Computed values

According to HSE06+SOC, BiSbTe3 [R3m] has a undoped conductivity over relaxation time (300 K) of 0.48 ×10¹⁸ per Ω m s, a undoped conductivity over relaxation time (600 K) of 2.8 ×10¹⁸ per Ω m s and a undoped conductivity over relaxation time (900 K) of 6.4 ×10¹⁸ per Ω m s.